Calculated properties

- ordered In0.125Ga0.875Se0.75S0.25 [P3m1]: PET-OMAD-S+D3(BJ) (machine-learned potential) bulk modulus B 40 GPa
- HgZn2S2Te [P3m1]: PET-OMat-S (machine-learned potential) bulk modulus B 50 GPa
- ordered Sc0.5In0.25Al0.25N [P2/m]: PBEsol bulk modulus B 212 GPa
- MgGa2GeN4 [Pm]: SevenNet-0 (machine-learned potential) bulk modulus B 161 GPa
- Ca2AuZn3 [R-3m]: MACE-MPA-0 (machine-learned potential) bulk modulus B 55 GPa
- Al7AsSb6 [R3m]: PBEsol bulk modulus B 55 GPa
- FePtNi2 [P4/mmm]: HSE06 bulk modulus B 134 GPa
- BaPb3F8 [Pm-3m]: PET-MAD-S 1.6 (machine-learned potential) bulk modulus B 72 GPa
- ordered GeS0.6Se0.4 [C2/m]: PET-OMAD-S (machine-learned potential) bulk modulus B 67 GPa
- ordered Rb0.5K0.5AsF4 [C2]: PBEsol bulk modulus B 16 GPa
- ordered Ga0.25Al0.75P0.75Sb0.25 [Pmm2]: PET-OMAD-S (machine-learned potential) bulk modulus B 72 GPa
- YNiAgZn [R3m]: SevenNet-l3i5 (machine-learned potential) bulk modulus B 79 GPa
- Li2GeSSe2 [Cmc21]: PBEsol bulk modulus B 32 GPa
- MgFeNi2C [P4/mmm]: PBEsol bulk modulus B 197 GPa
- Ba2Ca2BiTe2Br [I4/mmm]: PET-OMat-S (machine-learned potential) bulk modulus B 26 GPa
- LaPdNiP2 [I-4m2]: HSE06 bulk modulus B 140 GPa
- BaSrZnAsSb [Pm]: MACE-MPA-0 (machine-learned potential) bulk modulus B 30 GPa
- stannite-type Ag2ZnGeS4: PET-OMat-S (machine-learned potential) bulk modulus B 59 GPa
- Sr2SBr2 [R-3m]: PET-OMAD-S+D3(BJ) (machine-learned potential) bulk modulus B 26 GPa
- Sr2CuNi2 [Immm]: PBEsol bulk modulus B 54 GPa
- InGa4P2As3 [R3m]: PET-OMAD-S (machine-learned potential) bulk modulus B 66 GPa
- Cu2Pt3 [P-3m1]: EAM (force field) bulk modulus B 204 GPa
- potassium lithium tungstate [I-4]: PET-OMat-S (machine-learned potential) bulk modulus B 20 GPa
- ZrV3C4 [Pm-3m]: GFN1-xTB (tight binding) bulk modulus B 234 GPa
- La2CuO2 [I4/mmm]: HSE06 bulk modulus B 58 GPa
- rhombohedral Bi [R-3m]: PET-OMAD-S (machine-learned potential) bulk modulus B 34 GPa [lab value: bulk modulus 31.5 GPa (298 K, isothermal)]
- W3Ru [Pm-3n]: PET-OMAD-S (machine-learned potential) bulk modulus B 293 GPa
- ScInN2 [Pmmn]: PBEsol bulk modulus B 194 GPa
- ordered Ba0.5Ca0.5IrGe3 [Amm2]: MACE-MPA-0 (machine-learned potential) bulk modulus B 85 GPa
- Ge2P3N [P21]: PET-OMAD-S (machine-learned potential) bulk modulus B 66 GPa
- LiHfPdGa [F-43m]: PBEsol bulk modulus B 131 GPa
- TiPtCuAl [F-43m]: PBEsol bulk modulus B 180 GPa